HfB2 (P6/mmm), Fe migration by the vacancy mechanism, on Hf's site, paired with a vacancy of Hf
functional: PBEsol on r2SCAN geometries
remark: the same calculation in r2SCAN missed its lab check; may not be converged with the cell's size; an upper bound
E_a for diffusion at constant c_v: 5.15 eV